Calculated properties

crystal, theory, remark, 0 K thermochemical threshold energy [eV]
gas-phase ion-pair formation e⁻ + AlH(NMe2)2 → AlH(NMe2)⁻ + NMe2⁺ (rearranged) + e⁻, CCSD(T)//ωB97X-D3(BJ), not checked against measurements, 8.60